Computed values

r2SCAN gives Y4Ta2In3C3 (C2/c) an Y 4d PDOS per atom integrated over occupied states of 2.0, a Ta 5d PDOS per atom integrated over occupied states of 3.7, an occupied Ta 5d band centre relative to E_F of -2.73 eV, an In 5s PDOS per atom integrated over occupied states of 1.2, an occupied In 5s band centre relative to E_F of -5.42 eV and an In 5p PDOS per atom integrated over occupied states of 2.2. r2SCAN predicts that La5Co2Pd (I4/mcm) has a Pd 4d PDOS per atom integrated over occupied states of 9.3 and an occupied Pd 4d band centre relative to E_F of -3.11 eV. r²SCAN+rVV10 predicts that C10H9ClN4S (P-1) has a C 2p PDOS per atom integrated over occupied states of 2.7, an occupied C 2p band center relative to the valence band maximum of -5.49 eV, a H 1s PDOS per atom integrated over occupied states of 0.6, an occupied H 1s band center relative to the valence band maximum of -6.27 eV, a N 2p PDOS per atom integrated over occupied states of 3.1 and an occupied N 2p band center relative to the valence band maximum of -5.37 eV. r2SCAN predicts that Ca2In6Ga (Cmmm) has a Ga 4p PDOS per atom integrated over occupied states of 1.4 and an occupied Ga 4p band centre relative to E_F of -3.50 eV.